DFT results

Crystal & Symmetry & Method & Energy of formation [eV/atom] \\
\hline
Ba$_2$WO$_5$ & I4mm & r2SCAN & -2.83 \\